Computed values

| crystal | symmetry | theory | max. atomic moment [μB] | saturation magnetisation μ_0M_s [T] | magnitude of the spin polarisation P at the Fermi energy [%] | min(E_non-FM) − EFM [meV per magnetic atom] |
|---|---|---|---|---|---|---|
| BaFeCuAs2 | P21/c | DFT (r2SCAN) | 3.06 | 0.00 | 0.0 | -277 |